At the r2SCAN level, diffusion of the Ir vacancy along the Σ5 (310)[001] symmetric tilt grain boundary in CsCl-type IrAl (remark: not checked against measurements) shows a point-defect segregation energy from bulk IrAl (negative if exothermic) of 0.61 eV.